Calculated properties

LDA on r2SCAN+rVV10 geometries gives a Pca2_1 HfO₂ (001) slab in vacuum (6 cation layers) (bulk P ∥ c, 1 HF/face taken up in a 26 Å² cell, P+ and P− faces as cut) (remark: not checked against measurements; the film left that phase as it relaxed, and what it became depends on the search) an excess energy per surface area (mean of both faces, relative to the crystal and free HF at 0 K) of 0.107 J/m² and an energy relative to the bulk monoclinic (P21/c) phase and free HF at 0 K of 77.7 meV per cation.
PBEsol on r2SCAN geometries gives Ru dissolved in hafnium carbide (Fm-3m, #225) (Δμ_i ≤ 0 and vacancy E_f ≥ 0 as the only bounds on the rich limits, no limits from other compounds) (remark: the same calculation in r2SCAN missed its lab check; this route is in doubt) an equilibrium activation energy of diffusion by Hf vacancies, from its most stable site (Hf-rich) of 11.40 eV and an equilibrium activation energy of diffusion by Hf vacancies, from its most stable site (C-rich) of 10.18 eV.
RPBE on rescaled r2SCAN geometries gives H bound to the Si vacancy in pentatitanium trisilicide (P6₃/mcm, #193) (remark: not checked against measurements) a log10 of the vacancies per host atom needed to trap half of the H (100 °C) of -5.6, a log10 of the vacancies per host atom needed to trap half of the H (400 °C) of -3.5 and a log10 of the vacancies per host atom needed to trap half of the H (800 °C) of -2.5.
HSE06 predicts that a pair made of a Zn-for-Ga substitution and an In-for-Ga substitution in gallium nitride (charge 0, spin 1/2, about Cs symmetry, nucleus: In with 4 N at 2.10 to 2.12 Å, part of the defect, 5.0 Å from the atom with the most spin) (remark: the isotropic part lacks core polarization) has a principal ¹¹⁵In hyperfine value (smallest in size) of -82.3 MHz, a principal ¹¹⁵In hyperfine value (middle in size) of -109 MHz and a principal ¹¹⁵In hyperfine value (largest in size) of -110 MHz.
r2SCAN+rVV10 predicts that the band of the O-H stretch of weakly hydrogen-bonded OH bonded to Si (2 modes per cell) at the reacting site after the step O-HfCl3* + O → O-HfOCl2* + Cl (earlier: HfCl4 binds at O-H and loses Cl as HCl) on α-cristobalite SiO₂(101) with a single-silanol density of 4.9 nm⁻² (lateral cell size 1.6 nm²) (remark: the product may have lower forms) has a mean length of the stretching bonds of 0.965 Å, a Cartesian force constant between the bond's two atoms (along the bond) of 48.7 eV/Å² and a hydrogen-bond length from H to O of 2.52 Å.
optB86b-vdW on r2SCAN geometries gives Hf migration by the vacancy mechanism in OsAl (Pm-3m) (starting from Hf on Os's site and a vacancy of Os, whose lowest pair has Hf moved to Al's site) (remark: not checked against measurements; an upper bound; activation energies built on it missed their lab check) a migration barrier (in all three dimensions) of 3.28 eV and a top of the highest hop in which the guest moves (above the lowest guest-vacancy pair) of 1.82 eV.
RPBE//r2SCAN+rVV10 predicts that the reaction Ga(acnac)2* + F* → Ga vacancy + GaF(acnac)2(g) (acnac = 4-iminopent-2-en-2-olate) at a top Ga atom (originally bonded to 5 F) on 5-fold site on the GaF₃(01-12) surface (lateral cell area of 2.01 nm²) (remark: not checked against measurements; a state may be metastable) has a desorption energy of the etch product of -0.21 eV.
ωB97M-V//ωB97X-D3(BJ) predicts that the removal of NiPr₂ from gaseous PH₂(NiPr₂) to leave PH₂ (remark: not checked against measurements) has a bond dissociation energy at 0 K of 2.77 eV.
PBEsol on HSE06 geometries predicts that a Ni-for-Mg substitution in magnesium oxide (charge +1, spin 1/2, about D4h symmetry, nucleus: O with 1 Ni at 1.95 Å and 5 Mg at 2.11 to 2.31 Å, 1.95 Å from the atom with the most spin, mean of 4 alike) has an isotropic ¹⁷O hyperfine coupling a of -9.46 MHz, an axial ¹⁷O hyperfine coupling b (A∥ = a + 2b) of -1.58 MHz, a quadrupole coupling eQVzz/h of ¹⁷O of -5.67 MHz and a net spin on the atom (in its Voronoi cell) of 0.002 electrons.
PBEsol ΔSCF on r2SCAN+rVV10 geometries predicts that a surface O atom (bonded to 5 Al; 2.2 Å below the adsorbate-free surface's top heavy atom; one of 2 alike) beside the adsorbed product of the step SiH3* → SiH2* + H* (earlier: SiH3(NiPr2) dissociates at its bond to NiPr2) on bare α-Al₂O₃ (0001) substrate (surface concentration Γ = 0.73 nm⁻²) (remark: its lab check passed, but had no case like this; the product may have lower forms) has a core-level O 1s binding energy (from the vacuum level of the adsorbate-free surface, calibrated to one measured line) of 535.75 eV and a core-level O 1s binding-energy shift (relative to the substrate's own line) of 0.28 eV.
HSE06 on r2SCAN geometries predicts that an O atom (bonded to 1 In and 3 Ga; 2.97 Å from the defect) at an O vacancy holding one H (charge +1; as H on metal; the missing O was bonded to 1 In, 1 Ga and 2 Zn; nearest metals Zn at 1.9 Å, Zn at 2.0 Å, Ga at 2.1 Å, In at 2.4 Å and In at 3.3 Å) in amorphous phase of In-Ga-Zn-O with 2:3:1 cation stoichiometry (remark: such values missed their lab check; a learned potential made the glass) has a quadrupole coupling C_Q of ¹⁷O of 3.12 MHz.
RPBE//r2SCAN+rVV10 gives the reaction O-GaEt2* + H2O → O-GaEt(OH)* + C2H6 (co-reactant's ligand exchange; following O-H* + GaEt3 → O-GaEt2* + C2H6; the grafted Ga is bonded to one O and one OH of the surface) on hydroxylated rutile SnO2(110), with 4.7 terminal OH and 4.7 bridging OH per nm² (1.29 nm² cell) (remark: not checked against measurements; sensitive to the slab's thickness) an adsorption energy before reaction (negative if bound) of -0.31 eV, a reaction energy (from the separated reactants to the separated products) of -1.35 eV, a reaction energy (from the separated reactants to the separated products, at the best site found) of -1.48 eV, a reaction energy (from the separated reactants to the adsorbed products, before desorption) of -1.13 eV and a desorption energy of the gaseous product of -0.23 eV.
r2SCAN ΔSCF predicts that a pair made of H in an interstitial position and a Zr-for-Al substitution in aluminum nitride (charge 0, atom: N with 3 Al at 1.86 to 1.91 Å and 1 Zr at 2.05 Å, 2.1 Å from the defect) (remark: such values missed their lab check) has a core-level N 1s binding-energy shift (relative to the perfect crystal) of -0.25 eV, an initial-state part of the N 1s shift (relative to the perfect crystal) of -0.02 eV and a final-state (screening) part of the N 1s shift (relative to the perfect crystal) of -0.23 eV.
r2SCAN predicts that Al on La's site next to Ge on La's site in hexagonal La2O3 (P-3m1) (charge -1, C1 but nearly Cs symmetry, local vibrational mode: the highest of 4, mainly a stretch of O-Al) (remark: its lab check passed, but had no case like this) has an isotope shift of the harmonic wavenumber (¹⁸O in place of ¹⁶O at an O 1.77 Å from the defect's Al) of -18.6 cm-1.
r2SCAN-D4//ωB97X-D3(BJ) gives gaseous Ni(allyl)(hfac) (name: (allyl)(hexafluoroacetylacetonato)nickel) (remark: not checked against measurements; the double hybrid and the other functionals disagree; this method's vertical and adiabatic electronic energies are in an impossible order, so at least one is poor) a vertical ionization energy of 8.19 eV.
r2SCAN gives polar orthorhombic (Pca21) Hf0.5Zr0.5O2 with Ca on 6.25% of the cation sites and compensating vacancies on 3.12% of the O sites ((001) film at +2% biaxial strain, one quasi-random Hf15Zr15Ca2O62 cell, uniform polarization reversal with the polar and spacer layers swapping roles) (remark: not checked against measurements) a switching barrier of 27.1 meV per formula unit, an energy of the reversed state relative to the start, with the dopants left in place of 26.7 meV per formula unit and a spontaneous polarization (half the charge switched along c) of 35.5 μC/cm².
r2SCAN gives N vacancy close to the GaN(1-100)/SiO₂ interface (0.5 angstroms inside the GaN from interface 1, at a site with 3 Ga and 1 Si bonds) (remark: one site in one model; includes a wider rearrangement of the stack; the carrier is trapped on other atoms nearby; the same calculation in HSE06 missed its lab check) a transition level above valence band of GaN (+1/0) of 2.26 eV.
r2SCAN + Landauer transport gives Ti-for-Ru substitution at the Σ7 [-111] (321) symmetrical tilt GB of RuAl (CsCl prototype) (1.0 solutes per nm² of boundary) (remark: this method missed its lab check on pure metals' clean boundaries; may not be converged) a specific resistance added to the clean boundary's of -0.010 fΩ m², a specific resistance of 1.11 fΩ m², a mean electron reflection probability of 60.2 % and a Landauer conductance per area of 0.5441 ×10¹⁵ S/m².
r2SCAN with a full core hole predicts that an O atom (of a hydroxyl; neighbours Ga at 1.99 Å (which has 5 O), Zn at 2.25 Å (4 O), In at 2.28 Å (6 O); H at 1.003 Å; 1.0 Å from the defect) at interstitial H (charge +1; as a hydroxyl; nearest metals Zn at 2.3 Å, In at 2.4 Å, Ga at 2.6 Å, In at 2.6 Å and Ga at 2.8 Å) in amorphous phase of In-Ga-Zn-O with 1:2:1 cation stoichiometry (1 eV line broadening, absolute energy scale set by the measured peak of ZnO) (remark: not checked against measurements; a learned potential made the glass) has a peak cross-section of the O K-edge absorption (1st of 3 peaks) of 1.13 Mb, a peak cross-section of the O K-edge absorption (2nd of 3 peaks) of 1.38 Mb and a peak cross-section of the O K-edge absorption (3rd of 3 peaks) of 0.46 Mb.
HSE06 on r2SCAN geometries gives a Ga atom (bonded to 4 O; 3.76 Å from the defect) at two interstitial H from a split H2 (charge 0; as one H on metal and a hydroxyl; the metals nearest to either H are Zn at 1.6 Å, Zn at 1.9 Å, Ga at 2.3 Å, Zn at 2.5 Å and In at 2.7 Å) in amorphous phase of In-Ga-Zn-O with 3:1:2 cation stoichiometry (remark: such values missed their lab check; a learned potential made the glass; includes a lasting rearrangement of the glass) a quadrupole coupling C_Q of ⁷¹Ga of -15.9 MHz.
harmonic transition-state theory on optB88-vdW//rev-vdW-DF2 predicts that the reaction Ru(cod)(CO)3* → Ru(cyclo[CCH2CH2CHCHCH2CH2CH])(CO)3* + H* on Ru(0001) precovered with 7.5 NH per nm² (1.59 nm² cell, cod: 1,5-cyclooctadiene) (remark: the same calculation in rev-vdW-DF2 missed its lab check on clean surfaces' barriers; it may split as it lands; the layer has a lower arrangement that the search missed; the barrier may be too high, as the path starts above the reactants' lowest state; the saddle has no imaginary mode on a rigid slab; may be too fast, as any rise to the separated fragments isn't counted) has a log10 of the forward rate constant in s⁻¹ (200 °C) of 2.2, a log10 of the forward rate constant in s⁻¹ (300 °C) of 4.1 and a log10 of the forward rate constant in s⁻¹ (400 °C) of 5.4.
r2SCAN gives an Au-for-Te substitution in alpha-tellurium dioxide a distance from the Au atom to its nearest neighbour, O (charge +1) of 2.00 Å, a displacement of the Au atom from the lattice site (charge +1) of 0.48 Å, a distance from the Au atom to its nearest neighbour, O (charge -1) of 2.02 Å, a displacement of the Au atom from the lattice site (charge -1) of 0.56 Å, a distance from the Au atom to its nearest neighbour, O (charge -2) of 2.07 Å and a displacement of the Au atom from the lattice site (charge -2) of 0.64 Å.
r2SCAN predicts that a pair made of a P vacancy defect and a Cd-for-Ga substitution in gallium phosphide (charge +2, atom: P with 3 Ga at 2.32 to 2.36 Å and 1 Cd at 2.45 Å, 2.4 Å from the defect) has a Bader charge of P (ground state) of -0.79 e and a change in the Bader charge of P (from the perfect crystal) of 0.01 e.
r2SCAN ΔSCF on r2SCAN+rVV10 geometries predicts that an F atom (in F5W; bonded to W) of the adsorbed product of the step O-H* + WF6 → O-WF5* + HF on 4H-SiC(0001) with each outermost Si capped by one OH (surface concentration Γ = 1.02 nm⁻²) (remark: its lab check passed, but had no case like this; an idealized termination; the product may have lower forms; less sure, as electrons probably drifted into a level that the hole pulls down) has a core-level F 1s binding energy (from the vacuum level of the adsorbate-free surface, calibrated to one measured line) of 689.99 eV.
RPBE ΔSCF on r2SCAN+rVV10 geometries predicts that a surface Si atom (bonded to 4 Ti and Si, and to Ru of the adsorbate; level with the adsorbate-free surface's top heavy atom) beside intact adsorbed RuCp2 on bare (001) surface of C54-TiSi₂ (surface concentration Γ = 0.64 nm⁻²) (remark: its lab check passed, but had no case like this; the thin slab distorts; the surface is metastable, as it has a lower form; partly dissociated, with a bond stretched by over 18%; a bond of the surface opens) has a core-level Si 2p3/2 binding energy (from the Fermi level, calibrated to one measured line) of 99.11 eV and a core-level Si 2p3/2 binding-energy shift (relative to the substrate's own line) of 0.03 eV.
RPBE//r2SCAN+rVV10 gives the etch step *Zn + *OH + HF(g) + HF(g) → *Zn-F + HF(g) + H2O(g) (HF turning OH into H2O, with a second HF as the proton's relay) on wurtzite ZnO(0001) carrying 5.6 bridging OH groups per nm² (periodic slab with a lateral area of 1.08 nm²) (remark: not checked against measurements; a higher saddle may lie on the way; the polar slab has an unscreened field; the product is barely a minimum; the saddle covers only a later part of the step; the saddle covers only part of the step) a reverse barrier (from the adsorbed products) of 0.04 eV.
rev-vdW-DF2 on r2SCAN+rVV10 geometries gives one Cl atom on free-standing graphene with a divacancy whose 4 rim atoms are replaced by N (at the transition state for passing through) (remark: the spin state depends on the k-mesh) a net spin moment of 0.91 μB.
HSE06 predicts that Be on B's site next to a vacancy of B in cubic BAs (F-43m) (in its lowest form at each charge) (remark: the spin is unsure; not checked against measurements) has a change in formation energy at a hydrostatic volume change of -1.5% (charge -1, Fermi level at the valence band top) of 23 meV, a change in formation energy at a hydrostatic volume change of +1.5% (charge -1, Fermi level at the valence band top) of -34 meV, a change in formation energy at -2% biaxial strain in the (001) plane in the most favourable orientation (charge -1, Fermi level at the valence band top) of -492 meV, a change in formation energy at +2% biaxial strain in the (001) plane in the most favourable orientation (charge -1, Fermi level at the valence band top) of -481 meV, a change in formation energy at -1% strain under uniaxial stress along [110] in the most favourable orientation (charge -1, Fermi level at the valence band top) of -236 meV and a change in formation energy at +1% strain under uniaxial stress along [110] in the most favourable orientation (charge -1, Fermi level at the valence band top) of -120 meV.
r2SCAN gives an O atom (bonded to 2 In and 2 Ga; 3.07 Å from the defect) at interstitial H (charge +1; as a hydroxyl; nearest metals Ga at 2.5 Å, In at 2.7 Å, In at 2.8 Å, Ga at 3.1 Å and In at 3.1 Å) in amorphous In-Ga oxide (In:Ga = 2:1) (remark: such values missed their lab check; a learned potential made the glass; includes a lasting rearrangement of the glass) a quadrupole coupling C_Q of ¹⁷O of 2.11 MHz and a field-gradient asymmetry η of 0.76.
r2SCAN+rVV10 gives a freestanding (110)-oriented cubic fluorite CeO₂ (Fm-3m) film 8 cation layers thick (surface substitution 3 O → 2 N, coverage 1 per 42 Å² on each side) (remark: not checked against measurements) an effective coordination number in cation layer 1 (counted from the surface, mean of both faces) of 4.9, an effective coordination number in cation layer 2 (counted from the surface, mean of both faces) of 7.0, an effective coordination number in cation layer 3 (counted from the surface, mean of both faces) of 7.8 and an effective coordination number in cation layer 4 (counted from the surface, mean of both faces) of 7.9.
HSE06 on r2SCAN geometries gives GaN (P63mc) with Sc on 2.78% of the Ga sites (1.2×10²¹ cm⁻³) (periodic array of neutral dopants, at the undoped r2SCAN lattice, no spin-orbit coupling) (remark: not checked against measurements) a mean energy of the Sc d level in the conduction band (above the valence band edge) of 5.85 eV, a bottom of the Sc d level in the conduction band (above the valence band edge) of 5.61 eV, a top of the Sc d level in the conduction band (above the valence band edge) of 6.08 eV, a filling of the Sc d level in the conduction band of 0.0 % and a share on Sc of the Sc d level in the conduction band of 53 %.
HISS predicts that a normal Si–Si bond in the vicinity of the Si₀.₅Ge₀.₅(001)/SiO₂ interface (Si₀.₅Ge₀.₅ at the in-plane lattice constant of Si) (1.6 Å into the Si0.5Ge0.5 from interface 1, total charge 0, reaction: Si-Si + HCl → Si-Cl + H-Si) (remark: one path at one site in one model; not checked against measurements) has an energy of the initial state relative to the neutral site alone and HCl in the gas of 0.67 eV and an energy of the final state relative to the neutral site alone and HCl in the gas of 1.18 eV.